Simulation summary

Within PBEsol, the (110) surface of V3W6Cr2 (space group C2/m) (4.2 Å film) is found to have a density of electronic states g(E) within roughly 0.2 eV on either side of the Fermi level of 1.248 states/eV per atom.

A (100) slab of LaMnP2Ru (space group I-4m2) (film thickness 10.0 Å) was studied in PBEsol, where its density of electronic states g(E) within roughly 0.2 eV on either side of the Fermi level equals 0.830 states/eV per atom, its degree of spin polarisation around E_F equals -9.47 % and its largest on-site spin moment equals 2.184 μ_B.